{"compound": "Cu2AgCo3", "space_group": "P3m1, trigonal", "system": "(11-20) slab, 7.7 Å thin film", "method": "HSE", "density of states within about 0.2 eV of the Fermi level [states/eV per atom]": 0.252, "spin polarisation near the Fermi level [%]": -3.42}